[LDA (VWN)] Cu5Co3PtNi (P4mm): magnetic moment = 0.53 μB per atom
[r²SCAN+D3(BJ)] Bi2 O4 Sr3 Te2 (#166): elastic constant C13 = 24.55 GPa, elastic constant C33 = 59.32 GPa, elastic constant C44 = 14.47 GPa, Poisson's ratio (Hill average) = 0.316, longitudinal speed of sound in a polycrystal = 3.344 km/s, transverse speed of sound in a polycrystal = 1.735 km/s
[DFT-HSE06] Sc2In3AlN6 (P3m1), +1.2% biaxial strain in the (0001) plane: volume = 11.6 Å³ per atom
[MACE-MPA-0 (machine-learned potential)] Cd1 Sn5 Te6 (#12), under biaxial strain of +1% in the (001) plane: energy relative to the unstrained cell = 1.051 meV/atom, mean in-plane stress, positive in tension = 0.521 GPa
[MACE-MPA-0 (machine-learned potential)] Co9 Hf1 Zr2 (#166), under biaxial strain of +2% in the (0001) plane: volume = 13.6 Å³ per atom
[optB88-vdW] LaLuO3 (P3m1): electron effective mass = 0.94 electron masses
[MACE-MPA-0 (machine-learned potential)] InAlPAs (Pmn21): volume = 24.8 Å³ per atom
[PET-OMat-S (machine-learned potential)] In1 Ni2 U2 (#127), under biaxial strain of +2.4% in the (001) plane: energy relative to the unstrained cell = 4.122 meV/atom, mean in-plane stress, positive in tension = 1.182 GPa
[MS2] WC-type NbN, +1.5% shear deformation between [1-100] and [0001]: computed band gap = 0.00 eV; vs lab value: unstrained NbN (phase not stated): band gap 0 eV (a metal, no gap)
[PBEsol+DMFT] Ag1 Al1 Te4 Ti1 (#82), lattice parameters set to AgAlSnTe4 values: largest lasting moment of a d shell in the paramagnet = 0.000 μB, largest instantaneous moment of a d shell = 1.541 μB
[vdW-DF] Al1 Ba1 Ir1 O6 (#163) (remark: doubtful: it includes the strain energy of another functional's geometry): energy relative to the P312 order = -0.367 meV/atom
[DFT-r2SCAN] Cu1 I1 O2 Sr2 (#166) (remark: doubtful): electron effective mass = 0.99 electron masses
[DFT-r2SCAN] MgVO3 (Cmcm), +1.6% biaxial strain in the (100) plane: largest spin moment on one atom = 1.032 μB, energy relative to the unstrained cell = 5.641 meV/atom, mean in-plane stress, positive in tension = 4.282 GPa
[r²SCAN+rVV10] Pb1 Pt10 Sn1 (#47): density of states within about 0.4 eV of the Fermi level = 0.779 states/eV per atom
[HSE12s] Ca1 Co1 Ge1 (#129), under 6 GPa: density of states within about 0.2 eV of the Fermi level = 0.323 states/eV per atom
[DFT-PBEsol] Co1 Ge1 V1 (#186): density = 7.987 g/cm³, mean distance to the nearest neighbour = 2.359 Å, lattice constant a = 3.920 Å, lattice constant c = 5.703 Å, shortest distance from Co to another atom = 2.323 Å
[r²SCAN+D3(BJ)] C10H16N2O3S4 (#15): lattice constant a = 25.02 Å, lattice constant c = 14.80 Å, density = 1.582 g/cm³, mean distance to the nearest neighbour = 1.202 Å, β of the conventional cell = 104.2 °
[r²SCAN+D3(BJ)] C4H5N3O5 (#2): longest distance from H to its first shell of neighbours = 1.075 Å
[B1WC] TiMo2S8 (P-3m1), at 2 GPa: computed smallest direct gap = 0.680 eV
[DFT-r2SCAN] A15 V3Ir, +4.5% shear deformation between [110] and [001]: mean distance to the nearest neighbour = 2.443 Å, shortest distance from Ir to its first shell of neighbours = 2.629 Å, longest distance from Ir to its first shell of neighbours = 2.695 Å
[DFT-r2SCAN] Co1 Mn1 Pt1 V1 (#47) (remark: doubtful; without LO-TO splitting): highest zone-center phonon = 269 cm⁻¹
[MACE-MPA-0 (machine-learned potential)] NiMo7 (P4/mmm): formation energy = 0.11 eV per atom
[DFT (LDA)] C14H24N2NiO15P4 (#15): computed band gap = 1.74 eV
[DFT-PBEsol] ScPt2Hg (P4/mmm): volume = 17.0 Å³ per atom
[MN12-L] Ta2Nb2CN3 (Cm): computed band gap = 0.00 eV
[DFT-HSE06] BaPbMo2O8 (I-4): formation energy = -2.22 eV per atom
[WC] Mn2Ag2AsS6 (C2/c): computed band gap = 0.00 eV
[SevenNet-0 (machine-learned potential)] Al7 As3 N1 P3 (#160): shear modulus (Hill average) = 19.31 GPa, Young's modulus (Hill average) = 53.73 GPa, elastic constant C11 = 97.35 GPa, elastic constant C12 = 78.81 GPa, elastic constant C13 = 59.06 GPa, elastic constant C33 = 159.5 GPa
[DFT (LDA)] Sn2H2Cl4 (P21/c), at 0.5 GPa: computed band gap = 3.24 eV
[r²SCAN+D3(BJ)] V2MoTe6 (C2/m), -0.75% uniaxial strain along [100]: longest distance from Te to its first shell of neighbours = 2.826 Å
[GW (G₀W₀@r²SCAN)] Al2 B2 Ga1 P5 (#160), lattice parameters set to GaAl2B2As5 values: computed band gap = 1.62 eV
[PET-OMat-S (machine-learned potential)] NiAg2CuSn2 (Immm): shear modulus (Hill average) = 15.44 GPa, Young's modulus (Hill average) = 43.56 GPa, Poisson's ratio (Hill average) = 0.410, longitudinal speed of sound in a polycrystal = 3.419 km/s, transverse speed of sound in a polycrystal = 1.333 km/s, elastic Debye temperature = 170.6 K